First-principles data

At the r2SCAN level, orthorhombic AlLaPd2 (space group Pnma) shows a resistivity times mean free path along worst axis of 27.6 ×10⁻¹⁶ Ω m². At the r2SCAN level, orthorhombic Au5Cu6In (space group Cmmm) shows a resistivity times mean free path along worst axis of 9.88 ×10⁻¹⁶ Ω m². At the r²SCAN+rVV10 level, tetragonal Ca4F2Sb3Sr2 (space group I4/mmm) shows a resistivity times mean free path along worst axis of 197 ×10⁻¹⁶ Ω m². According to r2SCAN, tetragonal LaRh4Sn6 (space group I-42m) has a resistivity times mean free path along worst axis of 54.5 ×10⁻¹⁶ Ω m². According to r2SCAN, tetragonal AgSn8Sr2 (space group P4/mmm) has a resistivity times mean free path along worst axis of 17.1 ×10⁻¹⁶ Ω m². According to r²SCAN+rVV10, monoclinic As2N3Sr8 (space group C2/m) has a resistivity times mean free path along worst axis of 451 ×10⁻¹⁶ Ω m² and a spin polarisation of current of -38 %. At the r2SCAN level, SrAu6Bi2 (space group Immm) shows a resistivity times mean free path along worst axis of 26.7 ×10⁻¹⁶ Ω m². According to r2SCAN, tetragonal AlHfIr2La (space group I-4m2) has a resistivity times mean free path along worst axis of 24.8 ×10⁻¹⁶ Ω m². At the r2SCAN level, tetragonal BiGe3Pd4Sr2 (space group P-4m2) shows a resistivity times mean free path along worst axis of 45.3 ×10⁻¹⁶ Ω m². At the r²SCAN+rVV10 level, tetragonal Bi2LaMg (space group P4/mmm) shows a resistivity times mean free path along worst axis of 17.2 ×10⁻¹⁶ Ω m². At the r2SCAN level, Ca6As3O2 (space group I4/mmm) shows a resistivity times mean free path along worst axis of 60.5 ×10⁻¹⁶ Ω m². At the r2SCAN level, hexagonal CuGeY (space group P63/mmc) shows a resistivity times mean free path along worst axis of 64.7 ×10⁻¹⁶ Ω m². At the r2SCAN level, monoclinic Ir3La8Ru2 (space group C2/m) shows a resistivity times mean free path along worst axis of 45.2 ×10⁻¹⁶ Ω m². At the r2SCAN level, Sc12TiAl3 (space group P4/mmm) shows a resistivity times mean free path along worst axis of 49.9 ×10⁻¹⁶ Ω m² and a spin polarisation of current of 39 %. At the r2SCAN level, YAl (space group Pbcm) shows a resistivity times mean free path along worst axis of 55.0 ×10⁻¹⁶ Ω m². At the r2SCAN level, orthorhombic AlPd2Sr2 (space group Fdd2) shows a resistivity times mean free path along worst axis of 41.6 ×10⁻¹⁶ Ω m².